{"formula": "Ag24Ca7CuF48", "sg": "Cm, #8", "xc": "r2SCAN", "site magnetic moment (max.) [μB]": 0.72, "magnetic polarization J [T]": 0.06, "absolute spin polarisation at the Fermi level [%]": 100, "energy of the lowest non-ferromagnetic order relative to the ferromagnetic state [meV per magnetic atom]": -4.7}